First-principles data

With DFT-r2SCAN, we obtain for the neutral As<sub>Sb</sub> defect (next to 1 Al and 3 Ga) in Al<sub>2</sub>Ga<sub>5</sub>As<sub>3</sub>Sb<sub>4</sub> in Imm2, no. 44 (28-site supercell, all Δμ = 0 relative to the elemental phases) a formation enthalpy of -0.48 eV.
With BEEF-vdW, we obtain for the neutral La<sub>Ca</sub> defect in Fe<sub>2</sub>LaCaO<sub>6</sub> in R32, no. 155 (40-site supercell, all Δμ = 0 relative to the elemental phases) (remark: doubtful: it includes the strain energy of another functional's geometry) a formation enthalpy of -1.86 eV.